DFT results

Calculations on La6CoSn2 (No. 225) with r2SCAN meta-GGA yield an elastic shear modulus of 23.4 GPa, a Young's modulus of 58.9 GPa, a Poisson ratio of 0.26, a ρ_calc of 6.73 g/cc, an incompressibility K of 40.5 GPa and a universal elastic anisotropy index of 0.73.
Calculations on Y2PtCu3Ge4 (No. 115) with r2SCAN meta-GGA yield an elastic shear modulus of 35.2 GPa, a Young's modulus of 95.9 GPa, a Poisson ratio of 0.36, a ρ_calc of 8.26 g/cc, an incompressibility K of 115 GPa and a universal elastic anisotropy index of 0.11.
With r2SCAN meta-GGA, we obtain for Ti5Ni4Ru (No. 123) an elastic shear modulus of 52.8 GPa, a Young's modulus of 144 GPa, a Poisson ratio of 0.37, a ρ_calc of 7.04 g/cc, an incompressibility K of 182 GPa and a universal elastic anisotropy index of 0.02.
Calculations on BiSeCl (bismuth selenochloride) (No. 62) with r2SCAN+rVV10 yield an elastic shear modulus of 13.7 GPa, a Young's modulus of 35.3 GPa, a Poisson ratio of 0.28, a ρ_calc of 6.74 g/cc, an incompressibility K of 23.4 GPa and a universal elastic anisotropy index of 2.6.